baddeleyite-type HfO2, Ca_Hf–W_Hf center, charge -1, spin 1/2, about C1 symmetry, nucleus: O with 1 W at 2.14 Å and 3 Hf at 2.16 to 2.26 Å, 2.14 Å from the atom with the most spin; HSE06; principal component of A(¹⁷O) with the smallest absolute value 2.47 MHz; ¹⁷O A-tensor eigenvalue of intermediate magnitude 3.80 MHz; ¹⁷O principal hyperfine coupling constant (largest in magnitude) -8.14 MHz; core-polarisation term of the isotropic ¹⁷O HFCC 1.47 MHz